Calculated properties

Task: estimate the r2SCAN result for an In atom (bonded to 5 O; to 6 O without the defect; 2.51 Å from the defect) at an O vacancy (charge +2; the missing O was bonded to 3 In and 1 Zn; nearest metals In at 2.2 Å, In at 2.4 Å, Zn at 2.5 Å, In at 2.5 Å and Zn at 3.1 Å) in amorphous InGaZnO4 (remark: not checked against measurements; a learned potential made the glass; without the cell's charged background, about 0.2 eV higher per unit of positive charge; with the core hole its sign may differ).
Answer: ΔEB(In 1s, initial state) with respect to the pristine-film In average 0.43 eV and defect-induced initial-state shift in the In 1s binding energy of the same atom 0.75 eV

Q: What does r2SCAN+rVV10 give for a C atom (in C2H6Al; bonded to 3 H and Al; one of 2 alike) of reacted AlHMe2 (split into C2H6Al (on O) and H (on Si)) on am-SiO2 with a surface OH concentration of 4.1 per nm² (coverage 0.69 per nm²) (remark: one small patch, and a learned potential made the glass; the surface is metastable, as it has a lower form; other products may be lower)?
A: The d_min(C–H) is 1.09 Å, the distance from C to its farthest bonded H neighbor is 1.10 Å, the internuclear distance of the carbon-aluminum bond is 1.95 Å and the z coordinate relative to the highest non-hydrogen atom of the slab without adsorbate is 0.8 Å.